Computed values

DFT-r2SCAN predicts that a Ga atom (bonded to 4 O; 1.55 Å from the defect) at an O vacancy (charge 0; the missing O was bonded to 2 In and 1 Ga; nearest metals Ga at 1.5 Å, In at 1.7 Å, In at 2.2 Å, Ga at 3.3 Å and Ga at 3.5 Å) in amorphous InGaZnO_x (In/Ga/Zn molar ratio 1/1/2) (remark: such values missed their lab check; a learned potential made the glass) has a C_Q (e²qQ/h) of ⁷¹Ga of 6.0 MHz and a quadrupole asymmetry parameter η of 0.81.

LAK on r2SCAN geometries predicts that a Ga atom (bonded to 4 O; 3.97 Å from the defect) at interstitial H (charge -1; as a hydroxyl; nearest metals Ga at 2.3 Å, Ga at 2.5 Å, In at 2.5 Å, Ga at 2.9 Å and In at 3.0 Å) in amorphous In-Ga oxide (In:Ga = 1:2) (remark: such values missed their lab check; a learned potential made the glass; metals trap two of the electrons, and in HSE06 such forms are almost never as stable as charge +1; includes a lasting rearrangement of the glass) has a C_Q (e²qQ/h) of ⁷¹Ga of 14.4 MHz.

HSE06 on r2SCAN geometries predicts that a Ga atom (neighbours O at 1.85, 1.87, 1.90 and 1.95 Å; nearest metal Ga at 2.85 Å; 2.15 Å from the defect) at an O vacancy (charge +2; the missing O was bonded to 3 Ga; nearest metals Ga at 2.1 Å, Ga at 2.1 Å, Ga at 2.2 Å, Ga at 3.1 Å and Ga at 3.1 Å) in am-Ga2O3 (remark: such values missed their lab check; a learned potential made the glass) has a C_Q (e²qQ/h) of ⁷¹Ga of 25.5 MHz and a quadrupole asymmetry parameter η of 0.26.

HSE06 on r2SCAN geometries gives a Ga atom (bonded to 6 O; 3.49 Å from the defect) at an O vacancy (charge 0; the missing O was bonded to 4 In; nearest metals In at 1.7 Å, In at 2.3 Å, In at 2.6 Å, In at 2.7 Å and Ga at 2.9 Å) in amorphous indium gallium oxide with an atomic In:Ga ratio of 3:1 (remark: such values missed their lab check; a learned potential made the glass; it may ionize in a larger cell) a C_Q (e²qQ/h) of ⁷¹Ga of 21.1 MHz.

LAK on r2SCAN geometries predicts that a Ga atom (bonded to 4 O at 1.84 to 1.86 Å) in amorphous gallium zinc oxide with an atomic Ga:Zn ratio of 5:1 (defect-free, melt-quenched sample 7) (remark: such values missed their lab check; a learned potential made the glass) has a C_Q (e²qQ/h) of ⁷¹Ga of -18.4 MHz.

HSE06 on r2SCAN geometries predicts that a Ga atom (with a share of the trapped electrons; neighbours O at 1.91, 1.94, 2.09 and 2.25 Å; nearest metal Ga at 2.65 Å; 1.48 Å from the defect) at an O vacancy (charge 0; the missing O was bonded to 3 Ga; nearest metals Ga at 1.5 Å, Ga at 1.6 Å, Ga at 2.1 Å, Ga at 3.3 Å and Ga at 3.4 Å) in amorphous In-Ga oxide (In:Ga = 1:5) (remark: such values missed their lab check; a learned potential made the glass; the sign means little, as η is near 1) has a C_Q (e²qQ/h) of ⁷¹Ga of -14.9 MHz and a quadrupole asymmetry parameter η of 0.93.

DFT-r2SCAN gives a Ga atom (bonded to 4 O; 3.62 Å from the defect) at an O vacancy (charge +2; the missing O was bonded to 2 Ga and 1 Zn; nearest metals Ga at 2.7 Å, Ga at 3.2 Å, Ga at 3.3 Å, Zn at 3.4 Å and Ga at 3.5 Å) in amorphous Ga-Zn oxide (Ga:Zn = 1:1) (remark: such values missed their lab check; a learned potential made the glass; includes a lasting rearrangement of the glass) a C_Q (e²qQ/h) of ⁷¹Ga of -19.2 MHz and a quadrupole asymmetry parameter η of 0.89.

DFT-r2SCAN predicts that a Ga atom (bonded to 4 O; 3.27 Å from the defect) at an O vacancy (charge +2; the missing O was bonded to 3 Ga; nearest metals Ga at 2.5 Å, Ga at 3.3 Å, Zn at 3.3 Å, Zn at 3.4 Å and Ga at 3.5 Å) in amorphous gallium zinc oxide with an atomic Ga:Zn ratio of 2:1 (remark: such values missed their lab check; a learned potential made the glass; includes a lasting rearrangement of the glass) has a C_Q (e²qQ/h) of ⁷¹Ga of -19.8 MHz and a quadrupole asymmetry parameter η of 0.88.

DFT-r2SCAN predicts that a Ga atom (bonded to 5 O; 3.98 Å from the defect) at an O vacancy (charge 0; the missing O was bonded to 2 In and 1 Ga; nearest metals Ga at 1.6 Å, In at 1.8 Å, In at 2.5 Å, In at 3.3 Å and In at 3.5 Å) in amorphous InGaZnO_x (In/Ga/Zn molar ratio 4/1/1) (remark: such values missed their lab check; a learned potential made the glass) has a C_Q (e²qQ/h) of ⁷¹Ga of -12.1 MHz and a quadrupole asymmetry parameter η of 0.89.

LAK on r2SCAN geometries gives a Ga atom (neighbours O at 1.88, 1.91, 1.98 and 2.06 Å; H at 1.70 Å; nearest metal Ga at 3.25 Å; 1.7 Å from the defect) at interstitial H (charge -1; as H on metal; nearest metals Ga at 1.7 Å, In at 2.2 Å, Ga at 2.8 Å, Zn at 2.9 Å and In at 3.0 Å) in amorphous InGaZnO_x (In/Ga/Zn molar ratio 2/3/1) (remark: such values missed their lab check; a learned potential made the glass; usually not the lowest form at this charge; includes a lasting rearrangement of the glass) a C_Q (e²qQ/h) of ⁷¹Ga of -17.6 MHz and a quadrupole asymmetry parameter η of 0.40.

HSE06 on r2SCAN geometries predicts that a Ga atom (bonded to 4 O; 3.23 Å from the defect) at an O vacancy (charge +2; the missing O was bonded to 1 In and 2 Ga; nearest metals Ga at 2.1 Å, Ga at 2.2 Å, In at 2.3 Å, Ga at 3.2 Å and In at 3.5 Å) in amorphous indium gallium oxide with an atomic In:Ga ratio of 2:1 (remark: such values missed their lab check; a learned potential made the glass) has a C_Q (e²qQ/h) of ⁷¹Ga of 18.9 MHz.

LAK on r2SCAN geometries gives a Ga atom (bonded to 4 O at 1.86 to 1.87 Å) in amorphous gallium zinc oxide with an atomic Ga:Zn ratio of 1:2 (defect-free, melt-quenched sample 3) (remark: such values missed their lab check; a learned potential made the glass; the sign means little, as η is near 1) a C_Q (e²qQ/h) of ⁷¹Ga of -10.4 MHz.

LAK on r2SCAN geometries gives a Ga atom (bonded to 5 O at 1.82 to 2.31 Å) in amorphous InGaZnO_x (In/Ga/Zn molar ratio 2/1/1) (defect-free, melt-quenched sample 8) (remark: such values missed their lab check; a learned potential made the glass) a C_Q (e²qQ/h) of ⁷¹Ga of -21.9 MHz.

r2SCAN with semicore states gives a Ga atom (bonded to 4 O at 1.82 to 1.88 Å) (the lower in coupling of 2 such) in amorphous In-Ga-Zn oxide (In:Ga:Zn = 1:4:1) (defect-free, quenched sample 7) (remark: such values missed their lab check; a learned potential made the glass; the sign means little, as η is near 1) a C_Q (e²qQ/h) of ⁷¹Ga of 15.8 MHz.

r2SCAN with semicore states gives a Ga atom (bonded to 4 O at 1.82 to 1.86 Å) in amorphous InGaZnO_x (In/Ga/Zn molar ratio 3/1/1) (defect-free, melt-quenched sample 8) (remark: such values missed their lab check; a learned potential made the glass) a C_Q (e²qQ/h) of ⁷¹Ga of 16.5 MHz.

LAK on r2SCAN geometries gives a Ga atom (bonded to 4 O and 1 H; to 4 O without the defect; 1.73 Å from the defect) at an O vacancy holding one H (charge +1; as H on metal; the missing O was bonded to 1 In and 2 Ga; nearest metals Ga at 1.7 Å, Ga at 2.1 Å, In at 2.5 Å, Ga at 3.0 Å and Zn at 3.6 Å) in amorphous In-Ga-Zn oxide (In:Ga:Zn = 3:2:1) (remark: such values missed their lab check; a learned potential made the glass) a C_Q (e²qQ/h) of ⁷¹Ga of 17.2 MHz.

LAK on r2SCAN geometries gives a Ga atom (bonded to 4 O at 1.80 to 1.92 Å) (the higher in coupling of 2 such) in amorphous InGaZnO_x (In/Ga/Zn molar ratio 1/2/1) (defect-free, melt-quenched sample 5) (remark: such values missed their lab check; a learned potential made the glass) a C_Q (e²qQ/h) of ⁷¹Ga of 22.6 MHz.

LAK on r2SCAN geometries gives a Ga atom (bonded to 5 O at 1.89 to 2.00 Å) in amorphous indium gallium oxide with an atomic In:Ga ratio of 1:1 (defect-free, melt-quenched sample 7) (remark: such values missed their lab check; a learned potential made the glass) a C_Q (e²qQ/h) of ⁷¹Ga of -21.7 MHz.

DFT-r2SCAN predicts that a Ga atom (bonded to 4 O; 3.55 Å from the defect) (the lower in coupling of 2 such) at interstitial H (charge +1; as a hydroxyl; nearest metals Zn at 2.4 Å, In at 2.5 Å, Zn at 2.6 Å, Ga at 2.8 Å and Zn at 3.5 Å) in amorphous InGaZnO_x (In/Ga/Zn molar ratio 1/3/2) (remark: such values missed their lab check; a learned potential made the glass; the sign means little, as η is near 1) has a C_Q (e²qQ/h) of ⁷¹Ga of 5.6 MHz and a quadrupole asymmetry parameter η of 0.97.

LAK on r2SCAN geometries predicts that a Ga atom (neighbours O at 1.83, 1.84 and 1.86 Å; H at 1.60 Å; nearest metal Zn at 2.89 Å; 1.6 Å from the defect) at an O vacancy holding one H (charge +1; as H on metal; the missing O was bonded to 1 Ga and 3 Zn; nearest metals Ga at 1.8 Å, Zn at 2.0 Å, Zn at 2.5 Å, Zn at 2.7 Å and Ga at 3.2 Å) in amorphous Ga-Zn oxide (Ga:Zn = 1:5) (remark: such values missed their lab check; a learned potential made the glass) has a C_Q (e²qQ/h) of ⁷¹Ga of 14.4 MHz and a quadrupole asymmetry parameter η of 0.84.

HSE06 on r2SCAN geometries gives a Ga atom (bonded to 4 O; to 5 O without the defect; 3.71 Å from the defect) at an O vacancy holding two H (charge 0; as two H on metals; the missing O was bonded to 3 In and 1 Ga; nearest metals Ga at 1.9 Å, In at 2.3 Å, In at 2.4 Å, In at 2.8 Å and Zn at 3.3 Å) in amorphous InGaZnO4 of low density (5.53 g/cm³) (remark: such values missed their lab check; a learned potential made the glass; includes a lasting rearrangement of the glass) a C_Q (e²qQ/h) of ⁷¹Ga of 14.9 MHz.

HSE06 on r2SCAN geometries predicts that a Ga atom (bonded to 4 O; 3.09 Å from the defect) at interstitial H (charge -1; as H on metal; nearest metals Zn at 1.6 Å, In at 2.6 Å, Zn at 2.7 Å, Ga at 3.1 Å and Zn at 3.1 Å) in amorphous InGaZnO_x (In/Ga/Zn molar ratio 5/1/6) (remark: such values missed their lab check; a learned potential made the glass; usually not the lowest form at this charge; includes a lasting rearrangement of the glass) has a C_Q (e²qQ/h) of ⁷¹Ga of 6.6 MHz.

LAK on r2SCAN geometries predicts that a Ga atom (bonded to 5 O at 1.83 to 2.16 Å) in amorphous InGaZnO_x (In/Ga/Zn molar ratio 2/1/2) (defect-free, melt-quenched sample 7) (remark: such values missed their lab check; a learned potential made the glass) has a C_Q (e²qQ/h) of ⁷¹Ga of 22.1 MHz.